Simulation summary

Within PBEsol ΔSCF on r2SCAN geometries, an N atom (bonded to 4 Ti at 2.05 to 2.10 Å and 1 La at 2.52 Å; bonded to the added La; in the electrode's outer plane) at La on Ti's site (1.0 Å outside the electrode's outer plane) in a stack of TiN(001)/m-HfO2(010)/TiN(001) stack (remark: atoms' shifts narrowly missed their lab check; one small model of the interface; the stack has a lower, rebuilt form; includes a wider rearrangement of the stack) is found to have a N 1s core-level shift (CLS) referenced to the same atom in the defect-free cell of -0.41 eV, an initial-state part of the defect-induced N 1s BE shift (same atom, with vs. without the defect) of -0.41 eV and a N 1s chemical shift due to final-state effects, relative to the same atom in the defect-free system of 0.00 eV.